Calculated properties

When Ca2ScTaO6 in P21/c is calculated with DFT-r2SCAN, the elastic shear modulus is 98 GPa and the Young's modulus E is 247 GPa.
We ran r2SCAN+rVV10 on AgInSeS in Cc and found that its elastic shear modulus is 13 GPa and its Young's modulus E is 36 GPa.
We ran DFT-r2SCAN on AuInO2 in P63/mmc and found that its elastic shear modulus is 36 GPa and its Young's modulus E is 99 GPa.
When rock salt barium sulfide in Fm-3m is calculated with r2SCAN+rVV10, the elastic shear modulus is 27 GPa and the Young's modulus E is 67 GPa.